Simulation summary

r²SCAN predicts that CaTl2Br4 [C2/m, no. 12] has a computed direct band gap of 3.933 eV.

HSE06 gives the neutral O(i) defect in NiAuZn6 [P4/mmm, no. 123] (32-atom host supercell, chemical potentials taken from the elemental phases) (remark: doubtful: it includes the strain energy of another functional's geometry) a formation energy of 0.8 eV.

HSE06 predicts that the Ge(Si) defect (site 3 of 4) in Ir3RhSi4 [Pm, no. 6] (1 in every 16 substituted) has an electronic DOS in a window of about ±0.4 eV centered on the Fermi energy of 0.189 states/eV per atom.

SCAN+rVV10 predicts that the (11-20) face of Ni3Au2CuSn6 [P-31m, no. 162] (thickness t = 10.6 Å) has an electronic DOS in a window of about ±0.2 eV centered on the Fermi energy of 0.569 states/eV per atom.

PBEsol gives the (001) face of Zr3Ga3Al [C2/m, no. 12] (thickness t = 12.6 Å) an electronic DOS in a window of about ±0.2 eV centered on the Fermi energy of 0.570 states/eV per atom.

PBEsol gives the (010) face of LaCrS3 [Pnma, no. 62] (thickness t = 7.5 Å) a surface formation energy of 0.9 J/m².

SCAN gives the (100) face of ordered MgS0.2Te0.8 [I-4m2, no. 119] (thickness t = 9.0 Å) (remark: doubtful: it includes the strain energy of another functional's geometry) a surface formation energy of 0.4 J/m².

MS0 predicts that the (110) face of TaWSi4 [P4/mmm, no. 123] (thickness t = 6.8 Å) has an electronic DOS in a window of about ±0.2 eV centered on the Fermi energy of 0.681 states/eV per atom.